DFT results

We ran PBEsol ΔSCF on r2SCAN+rVV10 geometries on a surface Ru atom (bonded to 9 Ru, and to 2 C of the adsorbate; 0.1 Å above the adsorbate-free surface's top heavy atom) beside intact adsorbed hexafluoroacetylacetone (enol) on bare Ru(0001) (coverage 0.99 per nm²) (remark: its lab check passed, but had no case like this) and found that its Ru 3d5/2 core-level binding energy (CLBE, Fermi-level reference, aligned to one measured peak) is 279.72 eV and its binding energy offset of the ruthenium 3d5/2 photoemission peak from the substrate's own peak is -0.28 eV.